gas-phase reaction BiH2(OMe) → BiH3 + HCHO by PBE0-D3(BJ) (remark: not checked against measurements) => ΔH^‡(298 K), single step 204.1 kJ mol⁻¹, S_TS − S_reactants at 298 K and 1 bar, single step -1 J/(mol K)
Al1 P1 (F-43m), Mn_Al at the (111) intrinsic stacking fault, net charge -1 e by r2SCAN => net atomic charge of Mn from Bader analysis, site nearest the fault plane 1.03 e, distance between manganese and its closest atom, for Mn on the site nearest the fault plane 2.429 Å, net atomic charge of Mn from Bader analysis, far from the fault 1.02 e, Mn nearest-neighbour distance far from the fault plane 2.422 Å
missing O atom near the interface of amorphous HfO2 with amorphous InGa3Zn2O8, 6.3 Å into the amorphous InGa3Zn2O8 from interface 2, total charge +2, reaction: H in the O vacancy + H on a nearby anion → the vacancy + H2 by r2SCAN (remark: one path at one site in one model; may include a change elsewhere in the stack; only H's modes are counted, with one too many at the saddle; not checked against measurements) => zero-point vibrational energy (ZPVE) correction to the forward barrier height, with H -0.120 eV, zero-point energy correction to the forward activation energy, with deuterium -0.085 eV, ΔZPE of the reverse barrier with hydrogen -0.016 eV, zero-point energy correction to the reverse barrier for deuterium -0.012 eV, ZPE correction to the reaction energy (H) -0.104 eV, ΔE_ZPE (reaction, D) -0.073 eV
the reaction C2H5* + O* → CH3CH* + OH* on Ir(111) by RPBE//rev-vdW-DF2 => activation energy E_a (reference: reactants adsorbed separately) 1.23 eV